Formula & Space group & System & Theory & Result \\
\hline
Mn3Fe9Si4 & Amm2 & (010) surface & r²SCAN & γ_surf 1.92 J m⁻² \\
MgSi5P2 & #115 & - & r²SCAN & V/N 20.6 Å³ per atom \\